Calculated properties

LAK on r2SCAN geometries run on Mn-substituted 4H-SiC (P63mc, 6.25% of C atoms replaced, dopant density 3.0×10²¹ cm⁻³), periodic array of neutral dopants, site beside 4 Si (hexagonal), at the undoped r2SCAN lattice, site symmetry m, no spin-orbit coupling (remark: not checked against measurements; another form is close in energy, and other methods may prefer it) finished: mean energy of the minority-spin Mn d level in the conduction band above the valence band edge = 4.23 eV, minimum energy of the minority-spin Mn d band within the conduction band, measured from the valence-band edge = 2.57 eV, top of the minority-spin Mn d level in the conduction band above the valence band edge = 6.21 eV, fractional occupation of the conduction-band Mn d level in the minority spin channel = 0.0 %, share on Mn of the minority-spin Mn d level in the conduction band = 48 %